Simulation summary

We ran r2SCAN+rVV10 on F/Au(100) with 8.9 F atoms nm⁻² adsorbed on the originally clean surface (cell area 1.34 nm²) (remark: a rebuilt layer, which a real surface needn't reach; from a provisional projection) and found that its ⟨ICOHP⟩ of F–Au bonds, added F bound to 2 Au is -1.59 eV and its avg. F-Au bond order from ICOBI, added F on 2 Au is 0.21.